DFT results

Task: estimate the mBJ result for a gallium-on-lead substitution (GaPb) in tetragonal lead titanate (25% Ga).
Answer: net spin magnetization integrated over the cell 1 μB and maximum site-projected spin moment 0.448 μB

Task: estimate the LDA (VWN) result for Mn substituting for Ni (next to 12 Ni) in Ni7Sn (space group Fm-3m) (1 in 28) (remark: doubtful).
Answer: net spin magnetization integrated over the cell 7.977 μB

Q: What does GGA-PBEsol give for RuTiO4 (001) (space group No. 14) (7.3 Å film)?
A: The γ_surf is 1.45 J m⁻².

Task: estimate the r2SCAN+SOC result for In3AgAu2YCa2 (010) (space group No. 38) (6.8 Å film) (remark: doubtful: it includes the strain energy of another functional's geometry).
Answer: γ_surf 1.01 J m⁻²

Q: What does GGA-PBEsol give for a selenium-on-lithium substitution (SeLi) in lithium oxide (Li2O) (space group No. 225) (1 in 16)?
A: The substitutional energy is 4.93 eV.

Task: estimate the HSE result for a hafnium-on-lanthanum substitution (HfLa) in Al2ZnLaSi (space group No. 107) (1 in 9).
Answer: substitutional energy 2.76 eV

Task: estimate the MGGAC result for a neutral vacant palladium site (VPd) (12-fold site) in Pd5LaCaAs2 (space group No. 123) (36-atom cell).
Answer: density of electronic states g(E) within roughly 0.4 eV on either side of the Fermi level 0.367 states/eV per atom

Task: estimate the HISS result for SnGe3 (100) (space group No. 5) (16.7 Å film, hydrogen-capped).
Answer: computed E_g 1.15 eV

Q: What does GGA-PBEsol give for Zn5AuNi6 (space group No. 10)?
A: The density of electronic states g(E) within roughly 0.4 eV on either side of the Fermi level is 0.459 states/eV per atom.

Task: estimate the HSE result for Cd substituting for Sn in Hf3C2Sn (space group P63/mmc) (1 in 6).
Answer: density of electronic states g(E) within roughly 0.4 eV on either side of the Fermi level 0.199 states/eV per atom

Q: What does HSE give for a lead-on-antimony substitution (PbSb) (site 1 of 3) in Zn3AgBa2Sb4 (space group No. 21) (1 in 12)?
A: The substitutional energy is 0.34 eV.

Task: estimate the r²SCAN result for ZnCsAs (11-20) (space group No. 187) (8.4 Å film).
Answer: γ_surf 0.33 J m⁻²

Task: estimate the r2SCAN+rVV10 result for the (100) surface of SrBe2N2 (space group I4/mcm) (11.2 Å film).
Answer: computed direct gap E_g,dir 2.135 eV

Task: estimate the r2SCAN+SOC result for a carbon-on-boron substitution (CB) in ZnPt9La3B2 (space group No. 164) (1 in 4).
Answer: density of electronic states g(E) within roughly 0.4 eV on either side of the Fermi level 0.241 states/eV per atom

Q: What does GGA-PBEsol give for Al2MgGeO6 (001) (space group No. 15) (10.0 Å film)?
A: The mean NN distance is 1.803 Å, the z_max − z_min of the slab's atomic positions is 9.153 Å and the shortest nearest-neighbor distance is 1.743 Å.

Task: estimate the r²SCAN result for Ni4LaSi (space group No. 65).
Answer: density of electronic states g(E) within roughly 0.4 eV on either side of the Fermi level 0.587 states/eV per atom

Task: estimate the MACE-MPA-0 (machine-learned potential) result for AlCuCoTa (110) (space group No. 99) (4.0 Å film).
Answer: γ_surf 1.79 J m⁻²

Task: estimate the HSE result for SrNaAs (space group No. 216).
Answer: ΔE_f -0.96 eV atom⁻¹

Q: What does LDA give for the (010) surface of Mg2Ag3In (space group Cmmm) (20.8 Å film)?
A: The density of electronic states g(E) within roughly 0.2 eV on either side of the Fermi level is 0.293 states/eV per atom.

Q: What does PET-OMAD-S (machine-learned potential) give for Sn2SiGe2 (space group No. 12)?
A: The ΔE_f is 0.13 eV atom⁻¹.

Q: What does MVS give for Ir2Ca3B (100) (space group No. 15) (13.4 Å film)?
A: The work function Φ is 2.91 eV.

Q: What does r²SCAN give for a neutral vacant palladium site (VPd) (10-fold site) in Pd2Co2Ti3As4 (space group No. 6) (33-atom cell)?
A: The average outward displacement of the defect's nearest neighbors is -0.041 Å and the maximum host-atom displacement is 0.134 Å.

Task: estimate the SOGGA11 result for Zn3Mo2O9 (space group P21/m).
Answer: ΔE_f -1.60 eV atom⁻¹

Q: What does r2SCAN+SOC give for a neutral vacant antimony site (VSb) (site 2 of 3) in ZnY2Sb4 (space group No. 115) (28-atom cell)?
A: The density of electronic states g(E) within roughly 0.4 eV on either side of the Fermi level is 0.306 states/eV per atom.